DFT results

crystal & method & V$_{BD}$ [V] & maximum electric field at breakdown [MV/cm] & decimal logarithm of the current density due to tunnelling at breakdown [A/cm²] & electron drift velocity at the breakdown field [10⁷ cm/s] \\
\hline
2H-AlGaN$_{2}$ layer (10 µm, 2.9e16 cm⁻³ doping) & Quantum ESPRESSO (PBE) & 975 & 3.42 & -3.51 & 0.933 \\